DFT results

When unstrained CdTe (F-43m) is measured, the electron mass is 0.096 m_e (298 K, density-of-states). PBEsol+D3 predicts that cadmium telluride (CdTe) ((110) biaxial strain, ε = -1%) has a conduction-band effective mass of 0.05 m0.
GGA-PBEsol gives tetragonal potassium tetrabromopalladate(II) (K2PdBr4) in P4/mmm, no. 123 a conduction-band effective mass of 0.74 m0.